Simulation summary

[HSE06] CdHg₂S₃ [Cc, no. 9]: calculated VBM–CBM gap = 0.9 eV
[HISS] HfTa₃Sb₄ [R3, no. 146]: calculated VBM–CBM gap = 0.0 eV
[PBEsol] In₃Se₂ [C2/m, no. 12]: lattice parameter a = 7.075 Å, cell parameter along the b axis = 4.089 Å, c-axis length = 9.293 Å, crystal density = 6.421 g/cc, mean nearest-neighbor separation = 2.865 Å, avg. distance from Se to its 6 NNs = 2.929 Å
[SCAN+rVV10] Li₄H₁₆AsP₃C₄O₁₂ [P1, no. 1] (remark: doubtful: it includes the strain energy of another functional's geometry): energy of mixing ΔE_mix (reference states: LiH₄PCO₃ and LiH₄AsCO₃, both in space group P21/c) = 0.522 meV/atom
[PBEsol] AgGaOS [P21/c], (001) surface, 11.6 Å film: E_vac − E_VBM = 6.1 eV
[r²SCAN+rVV10] Fe₄Pt₅ [I4/mmm, no. 139]: total magnetic moment per atom = 1.7 μB per atom
[HSE06] PbCdSn₂Te₄ [P2/m, no. 10], neutral Cd antisite on the Pb site (Cd_Pb), 32-atom simulation cell, with respect to the elemental phases (remark: doubtful: it includes the strain energy of another functional's geometry): energy of formation = 0.2 eV
[HSE06] Y₂PdGa₂ [C2/m, no. 12]: density of electronic states g(E) within roughly 0.4 eV on either side of the Fermi level = 0.528 states/eV per atom
[MS-PBEl] Mg₂Pd₅Au₅ [C2/m, no. 12]: density of electronic states g(E) within roughly 0.4 eV on either side of the Fermi level = 0.419 states/eV per atom
[TM] ScPt₇ [Fm-3m, no. 225], neutral missing Sc atom (v_Sc), supercell of 32 atoms: density of electronic states g(E) within roughly 0.4 eV on either side of the Fermi level = 1.018 states/eV per atom
[PBEsol] Ba₂SrReO₆(010) [C2/m, no. 12], t_film = 6.0 Å (remark: doubtful: the average over energy may be far from the value at the Fermi level itself, and can even change the other way): density of electronic states g(E) within roughly 0.2 eV on either side of the Fermi level = 0.530 states/eV per atom
[r2SCAN] Ru₂CoCuAl₂(110) [P4/mmm, no. 123], t_film = 4.1 Å: total magnetic moment per atom = 0.5 μB per atom
[r2SCAN] Ti₅Si₄ [P4₁2₁2, no. 92], As atom occupying a Si lattice site (As_Si) (site 2 of 2), 1 of 16 replaced: lattice parameter a = 6.689 Å, c-axis length = 12.17 Å, ⟨d_NN⟩ (dopant site, 9-fold coordination) = 2.664 Å, volume change per atom = 0.211 %
[HSE12] Cu8In3Sn [Cm], neutral Cu vacancy (site 4 of 4), 36-atom cell: density of electronic states g(E) within roughly 0.4 eV on either side of the Fermi level = 0.171 states/eV per atom
[SOGGA] YCoAl₂(001) [Cmcm, no. 63], t_film = 3.5 Å: calculated VBM–CBM gap = 0.0 eV
[MACE-MPA-0 (machine-learned potential)] Cs2AgVS4 [Fddd], W substituting for V, 1 in 4: substitution energy E_sub = 1.2 eV